Simulation summary

[RPBE ΔSCF on r²SCAN+rVV10 geometries] Mo(110) with one threefold-site O atom per two top-layer Mo atoms (2×1 periodicity), surface Mo atom (bonded to 2 O and 10 Mo, and to S of the adsorbate; 1.0 Å below the adsorbate-free surface's top heavy atom) beside intact adsorbed HexSH, surface concentration Γ = 0.89 nm⁻² (remark: its lab check passed, but had no case like this; at best metastable, as a reacted form is lower): Mo 3d5/2 core-level binding energy relative to EF (calibrated against one experimental peak) = 228.32 eV, EB(Mo 3d5/2) − EB(substrate Mo 3d5/2) = 0.43 eV